Calculated properties

tetragonal Al2 Cu2 Ir1 Ni1 W2 [P-4m2, #115] by BLYP → near-Fermi-level density of states (DOS, window half-width ≈ 0.2 eV) 0.790 states/eV per atom
trigonal Se4 Sn3 Te2 [P-3m1, #164] by rVV10 → bulk modulus 25 GPa